First-principles data

crystal & symmetry & theory & remark & result \\
\hline
CaAg4SnTe4 & P4mm & HSEsol & - & calculated minimum vertical gap between the valence and conduction bands 0.54 eV; theoretical density 7.13 g/cc; energy above the convex hull of competing phases 25 meV per atom \\
HoHBr2 & P63/mmc & HSE06 & 4f levels left out & calculated band gap 4.63 eV \\
MoVMg2O6 & P21/c & r2SCAN & - & maximum on-site magnetic moment 1.35 μB; saturation magnetisation μ_0M_s 0.00 T; energy of the lowest non-ferromagnetic order relative to the ferromagnetic state -22 meV per magnetic atom \\
WTlCsO4 & P3m1 & HSEsol & - & calculated band gap 4.55 eV \\